DFT results

* RuRhSb2 (space group Pmc21), element: Sb: r2SCAN, harmonic RMS displacement of Sb along one axis at 298 K (r2SCAN) 0.065 Å